When AcAgTeO6 in P312 is calculated with rMS-RPBEl, the optical reflectivity at a wavelength of 589 nm is 24.42 %, the n(589 nm) is 1.841, the absorption index k at 589 nm is 1.293, the n(193 nm) is 1.913 and the absorption index k at 193 nm is 0.314.
When orthorhombic CsMg₃CdAs₃ in Pmm2 is calculated with EV93, the average ε_∞ is 7.504 and the static refractive index n(0) averaged over directions is 2.739.
We ran r²SCAN on rhombohedral Ba₂BiBr in R-3m (-1% biaxial strain in the (0001) plane) and found that its mean atomic volume is 43.2 A^3/atom.
We ran vdW-DF3-opt2 on NbIr in P4/mmm (-2.4% biaxial strain in the (100) plane, other dimensions held) and found that its near-Fermi-level density of states (DOS, window half-width ≈ 0.2 eV) is 0.757 states/eV per atom, its Fermi velocity averaged over the Fermi surface is 6.578 10⁵ m/s, its E_strain is 40.92 meV/atom and its average in-plane normal stress (+ tensile, − compressive) is -17.88 GPa.
When cubic Rb₂TaBr₆ in Fm-3m is calculated with GGA-PBEsol, the ΔE_f is -1.45 eV atom⁻¹.
We ran PET-OMAD-S+D3(BJ) (machine-learned potential) on tetragonal In₄GeBi₂Te in I-42m and found that its mean atomic volume is 33.7 A^3/atom.
We ran PET-OMat-S (machine-learned potential) on monoclinic Ta₃RhCo₄Ir₄ in P2/m and found that its min. optical phonon freq. at Γ (imag. as negative) is 88.05 1/cm.
We ran GGA-PBEsol on orthorhombic Ru₃Ni in Pmm2 and found that its mean atomic volume is 12.7 A^3/atom.